crystal & space group & case & theory & remark & result \\
\hline
4H-SiC & P63mc & N on C's site next to a vacancy of C, on the hexagonal site of C and the quasi-cubic site of C, net spin 0 μB at charge +1 and 1 μB at charge 0, in a metastable form at charge +1 & HISS & such barriers missed their lab check, and real ones can be far lower & Marcus barrier for electron capture in charge state +1 0.46 eV; hole capture barrier Eb (classical, CCD, initial charge state q = 0) 1.18 eV; Marcus barrier height for hole trapping at the defect with charge 0 0.73 eV \\
AlN & - & nitrogen vacancy neighboring beryllium at the aluminum position, net magnetization 0 μB (q = +2), 1 μB (q = +1) & r²SCAN & such barriers missed their lab check, and real ones can be far lower & Marcus barrier for electron capture in charge state +2 1.48 eV; hole capture barrier Eb (classical, CCD, initial charge state q = +1) 0.02 eV; Marcus barrier height for hole trapping at the defect with charge +1 0.02 eV \\